Calculated properties

an O vacancy with added NH near the interface of amorphous SiO2 on amorphous InGaZnO4, 1.3 Å into the amorphous InGaZnO4 from interface 1 by r2SCAN (remark: one site in one model; a metastable level in HSE06; the glass itself may hold the carrier; the passivant doesn't stay bonded at the defect; includes a wider rearrangement of the stack; the same calculation in HSE06 missed its lab check) => Et − Ev (+3/+2), a-InGaZnO4 0.27 eV, Et − Ev (+2/+1), a-InGaZnO4 0.37 eV